DFT results

## Co2NiCu5 (space group Pmm2), neutral Ni vacancy, 32-atom cell
r²SCAN results
density of electronic states g(E) within roughly 0.4 eV on either side of the Fermi level: 0.582 states/eV per atom
near-EF spin polarization: -40.09 %
total magnetization of the cell: 15.04 μB
maximum local spin moment: 1.943 μB

## Cr3Si-type Nb3Pt, Y incorporated on the Pt sublattice (Y_Pt), 1 in 8
r2SCAN-L results
density of electronic states g(E) within roughly 0.4 eV on either side of the Fermi level: 1.063 states/eV per atom

## tetragonal BaAgAlGe2 (space group I-4m2, No. 119)
r²SCAN results
density of electronic states g(E) within roughly 0.4 eV on either side of the Fermi level: 0.296 states/eV per atom

## monoclinic HfZr7N8 (space group C2/m, No. 12), C incorporated on the N sublattice (C_N) (site 4 of 4), 1 in 24
r2SCAN+SOC results
density of electronic states g(E) within roughly 0.4 eV on either side of the Fermi level: 0.315 states/eV per atom

## α-tantalum hemicarbide, Na incorporated on the Ta sublattice (Na_Ta), 1 in 18
GGA-PBEsol results
density of electronic states g(E) within roughly 0.4 eV on either side of the Fermi level: 0.391 states/eV per atom

## hexagonal NbMo3C2N2 (space group P-6m2, No. 187), neutral C vacancy defect (Vac_C), 32-atom cell
GGA-PBEsol results
density of electronic states g(E) within roughly 0.4 eV on either side of the Fermi level: 0.346 states/eV per atom

## orthorhombic YScAg4 (space group Cmmm, No. 65), neutral Ag vacancy defect (Vac_Ag) (next to 5 Ag, 2 Sc and 3 Y), 36-atom cell
HSE results
density of electronic states g(E) within roughly 0.4 eV on either side of the Fermi level: 0.360 states/eV per atom

## tetragonal AgCuGa4 (space group P4/mmm, No. 123)
HSE results
density of electronic states g(E) within roughly 0.4 eV on either side of the Fermi level: 0.253 states/eV per atom